Simulation summary

When a sheet of SiSe2 [#115] (1L) is calculated with LDA+SOC, the directionally averaged hole effective mass (harmonic mean) is 0.510 m_0.

We ran r²SCAN+rVV10 on tin-site arsenic in a sheet of TiNiSnS3 (1 in every 6 substituted) and found that its average DOS within approximately ±0.4 eV of the Fermi level is 0.346 states/eV per atom.

We ran HSE06 on In2CrO6 [#121] and found that its median optical transition energy is 6.760 eV.

We ran PBEsol+D3(BJ) on a CsGaCl3(0 1 0) slab [#2] (6.6 Å thin film) and found that its theoretical lowest direct band-gap energy E_dir is 3.892 eV.

When the (001) surface of IrAsTe [P21/c] (6.2 Å film) is calculated with TM (remark: doubtful: it includes the strain energy of another functional's geometry), the surface energy σ is 1.04 J/m^2.

When LaZr4Se8 [R-3m] is calculated with HSE06, the average DOS within approximately ±0.4 eV of the Fermi level is 0.320 states/eV per atom.

When Y6Co3PdAu2C3 [#12] is calculated with PET-OMat-S (machine-learned potential), the isotropic aggregate VS is 2.640 km s⁻¹ and the Debye temperature (elastic) is 334.3 K.

When BaPbHgO2Br2 [#8] is calculated with HISS+SOC, the theoretical electronic band gap is 4.09 eV.